Calculated properties

1. Zn2Ag2SrBa (11-20) (space group P-3m1, no. 164), 9.2 Å film: r2SCAN (remark: doubtful) mean density of states in a window of roughly ±0.2 eV centred on EF 0.500 states/eV per atom
2. Pt7Cu5 (space group Pmm2), Co substituting for Pt (site 5 of 5), 4.76% Co: r²SCAN+rVV10 (remark: doubtful) net spin magnetic moment per cell 2.981 μ_B
3. Hf3Ru2NiGa2Al (space group Amm2): r2SCAN formation energy per atom -0.7 eV/atom
4. V3Au2 (space group I4/mmm): r²SCAN+SOC mean atomic volume 15 A^3/atom
5. Pt2Te2Se3S5 (space group P1, no. 1): r²SCAN+rVV10 (remark: doubtful: the gap is so narrow that the bands may be inverted) electron effective mass m* 0.41 m_e
6. GaZnTi (space group P6_3/mmc, no. 194): SCAN mean density of states in a window of roughly ±0.4 eV centred on EF 0.409 states/eV per atom
7. IrLaGe2, (001) film, about 9 Å thick, with Ni for the outermost Ir: r2SCAN mean density of states in a window of roughly ±0.2 eV centred on EF 0.472 states/eV per atom
8. InTi5 (100) (space group Cmmm, no. 65), 8.2 Å film: r2SCAN mean density of states in a window of roughly ±0.2 eV centred on EF 1.403 states/eV per atom
9. PdCo3 (100) (space group I4/mmm, no. 139), 5.4 Å film: PBEsol+DMFT computed E_gap 0.0 eV
10. RhCs4O4 (010) (space group C2/m, no. 12), 9.9 Å film: HSE06 net spin moment 0.3 μB per atom
11. Mo4W5 (100) (space group C2/m, no. 12), 4.7 Å film: r2SCAN work function 4.2 eV
12. Mo2Sn2S5Se3 (space group Cm, no. 8), sheet, 1 layer: TM (remark: doubtful: it includes the strain energy of another functional's geometry) formation energy per atom -0.5 eV/atom
13. Zr2Sn (space group Pnma), neutral Zr vacancy (site 1 of 2), 24-atom cell, Zr-rich: r2SCAN formation enthalpy 2.3 eV
14. In6Zr5Y (001) (space group Immm, no. 71), 20.0 Å film: HSE06 computed E_gap 0.0 eV
15. Sn3O4 (space group P2_1/c, no. 14), sheet, 1 layer: LDA electron affinity 2.6 eV
16. HfBa2S2Se2 (100) (space group I4/mmm, no. 139), 7.4 Å film: HSE06 electron affinity 3.0 eV